Simulation summary

Compound & Symmetry & Functional & Remark & E$_f$ [eV/atom] \\
\hline
S$_3$SeSnW & R3m & r2SCAN+D3(BJ) & - & -0.46 \\
Hf8Co4SnSb3 & Cm & HSE06 & doubtful: it includes the strain energy of another functional's geometry & -0.37 \\
AlBa$_4$Mg$_3$ & P4/mmm & PBEsol & - & -0.07 \\
RaSrCaFeS6 & F-43m & r²SCAN & - & -1.31 \\
Al$_3$GaIn$_4$Zr$_8$ & I4/mmm & vdW-DF2 & doubtful: it includes the strain energy of another functional's geometry & -0.23 \\
ordered Hf$_{0.75}$Ti$_{0.25}$Te$_2$ & C2/m & r2SCAN+rVV10 & doubtful: it includes the strain energy of another functional's geometry & -0.93 \\
Co$_2$MnPd$_9$ & P4/mmm & HSE06 & - & -0.37 \\
CrMo$_2$N & P6$_3$/mmc & optPBE-vdW & doubtful: it includes the strain energy of another functional's geometry & 0.10 \\